{"formula": "monoclinic AgRh2Te4", "sg": "C2/m", "xc": "r²SCAN+rVV10", "calculated band gap [eV]": 0.00}
{"formula": "tetragonal Cd2HfO4(110) slab", "sg": "P4122", "xc": "DFT (r2SCAN)", "ionization energy [eV]": 5.70}
{"formula": "tetragonal Fe2MnSn(110) slab", "sg": "P4/mmm", "xc": "DFT (r2SCAN)", "surface energy [J/m²]": 1.42}
{"formula": "tetragonal CuBe2InTe4", "sg": "I-42m", "xc": "HSE06+D3", "calculated least direct gap [eV]": 2.22, "calculated band gap with spin-orbit coupling [eV]": 1.22, "density [g/cm³]": 5.87, "energy above competing phases [meV/atom]": 36}
{"formula": "Be3Ge2SiAs6", "sg": "Pna21", "case": "interstitial H", "xc": "r²SCAN+rVV10, against HSE06's band edges", "defect's deepest level, from the nearer band edge [eV]": 0.36, "defect's donor level, below the conduction-band bottom [eV]": 0.86, "defect's acceptor level, above the valence-band top [eV]": 0.36, "formation energy of interstitial H⁺ at the valence-band top [eV]": 1.66}
{"formula": "cubic Li12O4ICl3(411) slab", "sg": "Im-3m", "xc": "DFT (r2SCAN)", "surface energy [J/m²]": 0.53}
{"formula": "zirconium tin carbide MAX phase(0001) slab", "xc": "DFT (r2SCAN)", "remark": "on the Zr side of (0001), next to Zr", "energy of H2O's fragments side by side in r2SCAN [eV]": -4.52}
{"formula": "rhombohedral Pt2Hf5N4", "sg": "R-3m", "xc": "DFT (r2SCAN)", "magnetic moment [μB per atom]": 0.00}